Computed values

CeO8Sr6 in Fm-3m
functional: HSE06
optical permittivity ε_opt: 3.27
min ω_opt(Γ): 64 1/cm
frequency of the highest optical mode at the Γ point (LO–TO splitting included): 560 1/cm

ordered CdTe0.875Se0.125 in F-43m
functional: r2SCAN
λ (r2SCAN, 0.1 holes/atom): 0.26
logarithmic average phonon frequency ω_log at 0.1 holes per atom in r2SCAN: 5.5 meV
anisotropic T_c at a doping of 0.1 holes per atom (r2SCAN): 0.0 K
r2SCAN superconducting transition temperature at a doping of 0.1 holes per atom: 0.0 K

Cu2Ge3Y2 in Cmcm
functional: r2SCAN
net magnetization: 0.00 μ_B/atom

Li2BaMg2Ge2 in R-3m, (10-11) surface
functional: r²SCAN+rVV10
valence band maximum below the vacuum level: 2.61 eV